Computed values

Calculations on NbTaY<sub>2</sub>O<sub>8</sub> (C2, no. 5) ((010)-plane biaxial strain: +0.75%) with PBE yield an energy difference ΔE with respect to the unstrained lattice of 1.318 meV per atom and an average in-plane stress (σ<sub>xx</sub> + σ<sub>yy</sub>)/2 (tensile > 0) of 2.393 GPa.